{"compound": "ordered Ge0.5Si0.5O2", "space_group": "P2_1/c", "system": "+0.75% uniaxial strain along [001]", "method": "PBEsol", "hole effective mass (harmonic mean over directions) [m₀]": 1.273, "energy relative to the unstrained structure [meV per atom]": 0.428, "longitudinal stress in uniaxial tension (+) or compression (−) [GPa]": 2.396}
{"compound": "ordered Ge0.125Si0.875", "space_group": "P-43m", "system": "-2% uniaxial strain along [111]", "method": "PBE", "calculated band gap Eg [eV]": 0.23}